DFT results

Formula, System, Functional, Remark, Bader charge on the reacting Rh atom in the transition state [e], Bader charge on the reacting C atom in the transition state [e], Bader charge on the reacting H atom in the transition state [e]
"Rh (111), bare", "reaction Ru(tmm)(CO)3 → C7H5O3Ru* + H* (by C-H scission; Ru(tmm)(CO)3 = tricarbonyl(trimethylenemethane)ruthenium) at a full inhibitor layer of aniline (bound by aniline → C6H6N* + ½ H2; 3.0 per nm²), less one molecule per cell,, 0.99 nm² supercell", r2SCAN+rVV10, r2SCAN+rVV10's magnetism here may be an artefact, 0.06, -0.27, 0.01